DFT results

With r2SCAN, we obtain for Ti<sub>2</sub>Rh<sub>2</sub>Ni<sub>2</sub>GaAl [P-4m2] an electronic DOS in a window of about ±0.4 eV centered on the Fermi energy of 0.805 states/eV per atom.
Calculations on selenium replacing chlorine in K<sub>2</sub>SCl<sub>6</sub> [Fm-3m] (1 in 24) with HSE06 (remark: doubtful: it includes the strain energy of another functional's geometry) yield a substitution energy E<sub>sub</sub> of 1.91 eV.
Calculations on the (100) facet of La<sub>3</sub>Cu [Imm2] (3.6 Å film) with HSE06 yield a theoretical energy band gap of 0.00 eV.
Calculations on a neutral vanadium antisite on the tungsten site (site 2 of 2) in W<sub>2</sub>V<sub>2</sub>S<sub>7</sub>Se [P3m1] (36-atom cell) with TM yield an electronic DOS in a window of about ±0.4 eV centered on the Fermi energy of 0.302 states/eV per atom, a spin polarisation of the electronic states near the Fermi level of -14.77 %, a total spin magnetic moment of the cell of 5.165 Bohr magnetons and a maximum site-projected spin moment of 0.830 Bohr magnetons.
With PBEsol, we obtain for Ru<sub>2</sub>PtAl<sub>3</sub> [Cmmm] a theoretical energy band gap of 0.00 eV.
With PET-OMat-S (machine-learned potential), we obtain for Hf<sub>2</sub>Zr<sub>7</sub> [P-62m] (remark: without LO-TO splitting) a highest phonon wavenumber at q = 0 (without LO–TO splitting) of 154 cm-1.
Calculations on the (11-20) surface of La3BiS2 [P-3m1] (8.6 Å film) with vdW-DF-C09 (remark: doubtful: it includes the strain energy of another functional's geometry) yield an E<sub>surf</sub> of 1.18 J m⁻².
Calculations on the (11-20) facet of MgCN<sub>2</sub> [R-3m] (6.5 Å film) with PBEsol yield an E<sub>surf</sub> of 0.70 J m⁻².
Calculations on Pt<sub>7</sub>Cu [Fm-3m] with AM05 yield an electronic DOS in a window of about ±0.4 eV centered on the Fermi energy of 1.210 states/eV per atom.
With LDA, we obtain for aluminum replacing silicon in PtSi<sub>2</sub> [Pnnm] (1 in 16) (remark: doubtful: it includes the strain energy of another functional's geometry) a substitution energy E<sub>sub</sub> of 0.09 eV.
With r2SCAN+SOC, we obtain for copper replacing molybdenum (10-fold site) in MoAl<sub>4</sub> [Cm] (1 in 6) (remark: doubtful: it includes the strain energy of another functional's geometry) a substitution energy E<sub>sub</sub> of 1.55 eV.
Calculations on Ba<sub>4</sub>Sr<sub>8</sub>MgIn<sub>3</sub> [I4mm] with HSE06 (remark: doubtful: it includes the strain energy of another functional's geometry) yield an alloy formation enthalpy from the P4mm parent compounds BaSr<sub>2</sub>Mg and BaSr<sub>2</sub>In of -5.074 meV/atom.